With ωB97X-D3(BJ), we obtain for gaseous Si(OMe)3(dmp) (name: (3-dimethylaminopropyl)trimethoxysilane) a maximum bond angle θ(C-Si-O) of 117 degrees, a smallest nitrogen–silicon–oxygen angle of 73 degrees, a maximum bond angle θ(N-Si-O) of 174 degrees, a smallest O–Si–O bond angle of 101 degrees and a maximum O–Si–O valence angle of 114 degrees. Calculations on solid Ta(hmds)(CH2tBu)2(C3H9NSi) (CH2tBu has SMILES CC(C)(C)[CH2-], C3H9NSi has SMILES C[Si](C)(C)[N-2]) (molecular solid crystallizing in P-1, primitive cell containing 4 formula units) with PBE0-D4//rev-vdW-DF2 (remark: the same calculation in rev-vdW-DF2 missed its lab check on differences between like compounds) yield an energy of sublimation in the static-lattice approximation of 109.5 kJ mol⁻¹, a subl. enthalpy (298 K, ΔE_static − 2RT approximation) of 104.5 kJ mol⁻¹ and a D4 dispersion correction to the static sublimation energy of 133.9 kJ mol⁻¹. With r2SCAN+rVV10, we obtain for a free-standing (001) slab of polar orthorhombic (Pca21) ZrO2 with 6 cation layers ([001] polar axis, adsorbate-free, equilibrium in-plane lattice, areas and face polarity taken before relaxation) (remark: not checked against measurements; the film left that phase as it relaxed, and what it became depends on the search) an energy released on relaxing the in-plane lattice parameters of 136.5 meV per cation. With PBEsol ΔSCF on r2SCAN+rVV10 geometries, we obtain for a Cl atom (bonded to Al; one of 3 alike) of intact adsorbed AlCl3 on low-quartz SiO2(0001), bare, siloxane-terminated (at a coverage of 0.70/nm²) (remark: its lab check passed, but had no case like this) a Cl 2p3/2 binding energy (referenced to the vacuum level of the adsorbate-free surface, calibrated to one measured line) of 204.51 eV. With harmonic transition-state theory on RPBE//rev-vdW-DF2, we obtain for the reaction Ru(tmm)(CO)3* → Ru(CH2C(CH)CH2)(CO)3* + H* on Al/Ru-terminated RuAl(110) (tmm: trimethylenemethane) (remark: a pose with a barely broken bond is lower) a log10 of the forward rate constant in s⁻¹ at 200 °C of 9.4, a log10 of the forward rate constant in s⁻¹ at 300 °C of 10.0 and a log10 of the forward rate constant in s⁻¹ at 400 °C of 10.4. With RPBE on rescaled rev-vdW-DF2 geometries, we obtain for H in a subsurface interstitial site below the Si-terminated (10-11) face of MoSi2 in its hexagonal form (H in its lowest-energy position at 2.15–4.3 Å depth, 1.4 atoms nm⁻²) (remark: the same calculation in rev-vdW-DF2 missed its lab check on pure metals) a hydrogen absorption energy E_abs referenced to gas-phase 1/2 H2 (negative values are exothermic) of 1.11 eV and a ΔE vs. H(ads) of 1.43 eV. With r2SCAN+rVV10, we obtain for the reaction ZrCp(NMe2)3 → Zr(C5H5)(NMe2)2* + NMe2* (dissociative adsorption) on Si(100)-p(2×2), bare, with buckled dimers (calculated in a cell of 1.18 square nanometers) a zero-point correction to the adsorption energy of the unreacted molecule of 0.07 eV and a ZPE correction to the reaction energy, separated reactants to product of 0.06 eV. Calculations on a nearest-neighbor Ca_Al–Cu_i pair in α-aluminum(III) oxide (R-3c) (most stable geometry for each charge state) with hybrid DFT (HSE06) (remark: the supercell may bias an open shell's anisotropy; not checked against measurements) yield a dE_f/dε_∥ ((001) biaxial strain, tension positive, charge state +2, EF = E_VBM) of -350 meV/%, a strain derivative of the defect formation energy for uniaxial stress along [100] (tensile strain positive), charge state +2, EF at the VBM, minimum over defect orientations of -137 meV/% and a max. dE_f/dε over orientations (uniaxial stress ∥ [100], tensile ε > 0, q = +2, EF = E_VBM) of -113 meV/%.